Calculated properties

formula	space group	method	result
Sr2Pt5Zn5	Pmmm	r2SCAN meta-GGA	average atomic basin volume of strontium from Bader analysis 18.0 Å³; average atomic basin volume of platinum from Bader analysis 22.2 Å³; average atomic basin volume of zinc from Bader analysis 14.5 Å³
Al₅S₁₂Y₃	Ia3̄d	r2SCAN meta-GGA	average atomic basin volume of yttrium from Bader analysis 14.7 Å³; average atomic basin volume of aluminum from Bader analysis 4.9 Å³; average atomic basin volume of sulfur from Bader analysis 28.5 Å³
CoLaO₆Se	P312	r2SCAN+U	average atomic basin volume of lanthanum from Bader analysis 18.9 Å³; average atomic basin volume of cobalt from Bader analysis 7.2 Å³; average atomic basin volume of selenium from Bader analysis 6.3 Å³; average atomic basin volume of oxygen from Bader analysis 12.7 Å³
AgInO₈Se₂	R3̄	r2SCAN meta-GGA	average atomic basin volume of silver from Bader analysis 19.9 Å³; average atomic basin volume of indium from Bader analysis 11.4 Å³; average atomic basin volume of selenium from Bader analysis 8.0 Å³; average atomic basin volume of oxygen from Bader analysis 14.0 Å³
K₄Na₂O₁₅Si₆	C2/c	r2SCAN meta-GGA	average atomic basin volume of potassium from Bader analysis 20.8 Å³; average atomic basin volume of sodium from Bader analysis 9.1 Å³; average atomic basin volume of silicon from Bader analysis 2.8 Å³; average atomic basin volume of oxygen from Bader analysis 18.6 Å³
Mg₂MnN₃	Cmc2₁	r2SCAN meta-GGA	average atomic basin volume of magnesium from Bader analysis 5.2 Å³; average atomic basin volume of manganese from Bader analysis 8.1 Å³; average atomic basin volume of nitrogen from Bader analysis 17.2 Å³
NiPdGa	Pnma	r2SCAN meta-GGA	average atomic basin volume of nickel from Bader analysis 11.8 Å³; average atomic basin volume of palladium from Bader analysis 16.0 Å³; average atomic basin volume of gallium from Bader analysis 11.5 Å³
Ge₃Ir₄MgSr₂	P4̄m2	r2SCAN meta-GGA	average atomic basin volume of strontium from Bader analysis 17.0 Å³; average atomic basin volume of magnesium from Bader analysis 5.7 Å³; average atomic basin volume of iridium from Bader analysis 25.3 Å³; average atomic basin volume of germanium from Bader analysis 16.2 Å³
Al₂Cu₄MgSc	P4/mmm	r2SCAN meta-GGA	average atomic basin volume of scandium from Bader analysis 10.2 Å³; average atomic basin volume of magnesium from Bader analysis 5.4 Å³; average atomic basin volume of copper from Bader analysis 18.7 Å³; average atomic basin volume of aluminum from Bader analysis 11.9 Å³
C₃CsN₃O	P2₁/c	r2SCAN meta-GGA	average atomic basin volume of cesium from Bader analysis 37.2 Å³; average atomic basin volume of carbon from Bader analysis 9.9 Å³; average atomic basin volume of oxygen from Bader analysis 16.9 Å³; average atomic basin volume of nitrogen from Bader analysis 19.7 Å³
Rb2Ce2Se5	Cmce	r2SCAN+rVV10	average atomic basin volume of rubidium from Bader analysis 28.4 Å³; average atomic basin volume of cerium from Bader analysis 19.2 Å³; average atomic basin volume of selenium from Bader analysis 34.0 Å³
Cu₂Sb₃	R3̄c	r2SCAN meta-GGA	average atomic basin volume of copper from Bader analysis 14.0 Å³; average atomic basin volume of antimony from Bader analysis 26.6 Å³
GeTe₈V₄	F4̄3m	r2SCAN+rVV10	average atomic basin volume of germanium from Bader analysis 22.3 Å³; average atomic basin volume of vanadium from Bader analysis 11.9 Å³; average atomic basin volume of tellurium from Bader analysis 34.2 Å³
Cr₂S₄Ti	Cm	r2SCAN meta-GGA	average atomic basin volume of chromium from Bader analysis 10.0 Å³; average atomic basin volume of titanium from Bader analysis 9.3 Å³; average atomic basin volume of sulfur from Bader analysis 22.5 Å³
C₁₇H₁₅IO₂S	P1̄	r2SCAN+rVV10	average atomic basin volume of carbon from Bader analysis 10.1 Å³; average atomic basin volume of hydrogen from Bader analysis 6.7 Å³; average atomic basin volume of oxygen from Bader analysis 16.5 Å³; average atomic basin volume of sulfur from Bader analysis 15.8 Å³; average atomic basin volume of iodine from Bader analysis 42.6 Å³
Co₂PdZr₈	C2/m	r2SCAN meta-GGA	average atomic basin volume of zirconium from Bader analysis 18.4 Å³; average atomic basin volume of cobalt from Bader analysis 22.5 Å³; average atomic basin volume of palladium from Bader analysis 28.2 Å³
Tl3(CO3)F	P63/m	r2SCAN meta-GGA	average atomic basin volume of thallium from Bader analysis 28.2 Å³; average atomic basin volume of carbon from Bader analysis 3.5 Å³; average atomic basin volume of oxygen from Bader analysis 15.0 Å³; average atomic basin volume of fluorine from Bader analysis 13.7 Å³
CoNi₂Pd	P4/mmm	r2SCAN meta-GGA	average atomic basin volume of cobalt from Bader analysis 10.6 Å³; average atomic basin volume of nickel from Bader analysis 10.9 Å³; average atomic basin volume of palladium from Bader analysis 14.5 Å³
AlMnSc₂	P4/mmm	r2SCAN meta-GGA	average atomic basin volume of scandium from Bader analysis 12.7 Å³; average atomic basin volume of manganese from Bader analysis 25.2 Å³; average atomic basin volume of aluminum from Bader analysis 26.8 Å³
IrGaGe2	Cmcm	r2SCAN meta-GGA	average atomic basin volume of iridium from Bader analysis 20.6 Å³; average atomic basin volume of gallium from Bader analysis 14.1 Å³; average atomic basin volume of germanium from Bader analysis 15.7 Å³
Be₁₃Pu	Fm3̄c	r2SCAN meta-GGA	average atomic basin volume of plutonium from Bader analysis 19.9 Å³; average atomic basin volume of beryllium from Bader analysis 8.8 Å³
Na2HfCl6	R-3	r2SCAN+rVV10	average atomic basin volume of sodium from Bader analysis 9.2 Å³; average atomic basin volume of hafnium from Bader analysis 11.4 Å³; average atomic basin volume of chlorine from Bader analysis 32.7 Å³
P₅SeSr₈	I4̄	r2SCAN+rVV10	average atomic basin volume of strontium from Bader analysis 19.9 Å³; average atomic basin volume of phosphorus from Bader analysis 39.3 Å³; average atomic basin volume of selenium from Bader analysis 38.5 Å³
In₂Te₃	C2/m	r2SCAN+rVV10	average atomic basin volume of indium from Bader analysis 23.5 Å³; average atomic basin volume of tellurium from Bader analysis 43.1 Å³